HfSiO4 (space group I41/amd), La on Hf's site next to Si on Hf's site, charge -1, atom: O with 2 Si at 1.66 to 1.77 Å and 1 La at 2.50 Å, 1.8 Å from the defect
functional: HSE06 ΔSCF on r2SCAN geometries
remark: such values missed their lab check
core-level O 1s binding-energy shift (relative to the perfect crystal): 0.36 eV